DFT results

crystal & case & method & remark & result \\
\hline
the reaction MoCl5* → MoCl4* + Cl* on Mo(321) precovered with 7.2 CH3 per nm² & 1.11 nm² cell & rev-vdW-DF2 & this method missed its lab check on clean surfaces' barriers; the layer rearranges into a higher form than its reference, and a lower one may exist; the search may have missed a lower arrangement of the layer & activation energy (E$_a$) relative to the adsorbed reactant state 0.31 eV; transition-state level on the energy profile, with the gas-phase reactant as zero -2.53 eV \\
reaction Ru(Me-amd)2(CO)2* → Ru(CH3NC(CH3)NCH2)(Me-amd)(CO)2* + H* on Ru(0001) precovered with 1.3 Me-amd per nm² & 1.59 nm² cell, Me-amd: N,N'-dimethylacetamidinate & r2SCAN+rVV10//rev-vdW-DF2 & the same calculation in rev-vdW-DF2 missed its lab check on clean surfaces' barriers; the search may have missed a lower arrangement of the layer & activation energy (E$_a$) relative to the adsorbed reactant state 0.46 eV; transition-state level on the energy profile, with the gas-phase reactant as zero -4.51 eV \\
Hf(CH$_3$)* + CH$_3$* formation from Hf(CH$_3$)$_2$* on the (210) plane of HfSi with a terminating Si layer (unit cell edges b < c < a) & - & RPBE//rev-vdW-DF2 & - & activation energy (E$_a$) relative to the adsorbed reactant state 1.47 eV \\
CF$_3$C(O)$_2$CHC(CF$_3$)O* → hfac* + O* on Rh(100) & hfac: hexafluoroacetylacetonate & RPBE//rev-vdW-DF2 & the barrier may be too low, as DFT didn't follow the whole path & activation energy (E$_a$) relative to the adsorbed reactant state 0.38 eV \\
the reaction MoH(Cp)* → Mo(Cp)* + H* on Mo/Si-terminated tetragonal MoSi2(110) & - & r2SCAN+rVV10//rev-vdW-DF2 & the same calculation in rev-vdW-DF2 missed its lab check; the top lies below the separated reactants or products & activation energy (E$_a$) relative to the adsorbed reactant state 0.85 eV \\
elementary step AlH$_2$I* → AlH$_2$* + I* on the Al/Cu-terminated η2-CuAl(001) surface, with cell axes ordered b < c < a & - & RPBE//rev-vdW-DF2 & - & activation energy (E$_a$) relative to the adsorbed reactant state 0.32 eV; transition-state level on the energy profile, with the gas-phase reactant as zero -1.36 eV \\
surface reaction CH$_3$CH$_2$CCHCCHCH_ads → CH$_3$CHCCHCCHCH_ads + H_ads on CoSi$_2$(110), Co/Si termination & - & optB88-vdW//rev-vdW-DF2 & the same calculation in rev-vdW-DF2 missed its lab check & activation energy (E$_a$) relative to the adsorbed reactant state 0.55 eV \\
the reaction Si2H6* → 2 SiH3* on Si-terminated IrSi(011) (axes b < a < c) precovered with 5.1 F per nm² & 1.57 nm² cell & RPBE//rev-vdW-DF2 & an adsorbed state may be short-lived; it may split as it lands; only an estimate, as no saddle converged; further bonds break past the saddle; the reactant is unbound in this method, so this means little & activation energy (E$_a$) relative to the adsorbed reactant state 0.50 eV \\
AlCl3* → AlCl2* + Cl* on an Al3Sc(111) slab (Al/Sc-terminated) with a preadsorbed Cp coverage of 3.0 nm⁻² & supercell area of 2.03 nm² & rev-vdW-DF2 & this method missed its lab check on clean surfaces' barriers; the surface itself rearranges; the saddle has no imaginary mode on a rigid slab; may include a further rebuilding of the surface & activation energy (E$_a$) relative to the adsorbed reactant state 0.33 eV \\
reaction Cu(Me-amd)* → Cu* + Me-amd* on Al-terminated θ-CuAl2(001) precovered with 2.2 Me-amd per nm² & 1.83 nm² cell, Me-amd: N,N'-dimethylacetamidinate & RPBE//rev-vdW-DF2 & the surface itself rearranges; it may split as it lands; the layer has a lower arrangement that the search missed; the saddle has no imaginary mode on a rigid slab; the top lies below the separated reactants or products & activation energy (E$_a$) relative to the adsorbed reactant state -0.09 eV \\
reaction CH4* → CH3* + H* on Ni-terminated δ-Ni2Si(100) (axes b < a < c) precovered with 7.6 CH3 per nm² & 1.05 nm² surface supercell & rev-vdW-DF2 & this method missed its lab check on clean surfaces' barriers; the layer rearranges into a higher form than its reference, and a lower one may exist; the search may have missed a lower arrangement of the layer & activation energy (E$_a$) relative to the adsorbed reactant state 1.88 eV; E$_a$,rev (from separately adsorbed products) 0.26 eV; transition-state level on the energy profile, with the gas-phase reactant as zero 1.75 eV; difference in gas-referenced transition-state energy between the covered and clean surfaces (covered − clean) 1.18 eV \\
the reaction Ti(CH3)2(Cp)* → Ti(CH3)(Cp)* + CH3* on Si/Ti-terminated C54-TiSi2(131) (axes a < b < c) & - & optB88-vdW//rev-vdW-DF2 & the same calculation in rev-vdW-DF2 missed its lab check & activation energy (E$_a$) relative to the adsorbed reactant state 0.05 eV \\
Al(C$_2$H$_5$)$_3$Br* → Al(C$_2$H$_5$)$_3$* + Br* on the Al-terminated D0₂₃ ZrAl$_3$(110) surface & - & optB88-vdW//rev-vdW-DF2 & the same calculation in rev-vdW-DF2 missed its lab check & activation energy (E$_a$) relative to the adsorbed reactant state 0.41 eV \\
elementary step Ni(CH$_2$CHCH)* → Ni* + CH$_2$CHCH* on the Al-terminated NiAl(100) slab & - & optB88-vdW//rev-vdW-DF2 & the same calculation in rev-vdW-DF2 missed its lab check & activation energy (E$_a$) relative to the adsorbed reactant state 0.37 eV \\
the reaction Ni(Me-amd)2* → Ni(CH3NC(CH3)NCH2)(Me-amd)* + H* on Ni/Si-terminated NiSi(111) precovered with 2.6 N(CH3)2 per nm² & 1.54 nm² cell, Me-amd: N,N'-dimethylacetamidinate & RPBE//rev-vdW-DF2 & the surface itself rearranges; a bond is so stretched that an adsorbate may be little more than its pieces; the layer rearranges into a higher form than its reference, and a lower one may exist; only an estimate, as no saddle converged; the reactant is unbound in this method, so this means little & activation energy (E$_a$) relative to the adsorbed reactant state 1.46 eV \\
loss of one H atom from adsorbed AlH(CH$_2$CHCH$_2$) to the surface, forming Al(CH$_2$CHCH$_2$)* and H*, on Al-terminated Ni$_2$Al$_3$(10$\bar{1}$1) & - & optB88-vdW//rev-vdW-DF2 & the same calculation in rev-vdW-DF2 missed its lab check & activation energy (E$_a$) relative to the adsorbed reactant state 0.38 eV \\